Cu2InAlS2Se2 in C2 by DFT-PBEsol -> electron band mass 0.09 m₀
Ag2ZnSiS4 in Fmm2, No. 42 by DFT-PBEsol -> electron band mass 0.19 m₀
K3RbLi4Te4 in I4mm by hybrid DFT (HSE06) -> electron band mass 0.25 m₀
GaAl5NP3As2 in Pm, No. 6 by mTASK -> electron band mass 0.28 m₀